DFT results

- YPt5Pd2 in Pbam, Li substituting for Pd, 1 in 8: hybrid DFT (HSE06) density of states within about 0.4 eV of the Fermi energy 0.597 states/eV per atom
- CoTeBr in Pmmn, no. 59, isolated sheet, thickness 1 layer: MACE-MPA-0 (machine-learned potential) (remark: doubtful: it includes the strain energy of another functional's geometry) enthalpy of formation -0.35 eV per atom
- Ta<sub>4</sub>SnC<sub>2</sub>P in P-6m2, no. 187: vdW-DF2 computed E<sub>g</sub> 0.00 eV
- TaPt3Se6Te2 in P3m1, Ga substituting for Pt (site 1 of 3), 1 in 9: DFT (r2SCAN) density of states within about 0.4 eV of the Fermi energy 0.339 states/eV per atom